Computed values

HISS predicts that a regular C-C bond with added N in interface model 4 of SiO2 on the polar faces of 4H-SiC (1.1 Å deep in 4H-SiC, interface 1, Si-face (0001) 4H-SiC/SiO2) (remark: one site in one model; the passivant doesn't stay bonded at the defect; the defect moves or rebonds away from this site; includes a wider rearrangement of the stack; the same calculation in HSE06 missed its lab check) has a thermodynamic transition level ε(+1/0) relative to the 4H-SiC valence band maximum of 1.73 eV and a thermodynamic transition level ε(0/-1) relative to the 4H-SiC valence band maximum of 3.36 eV.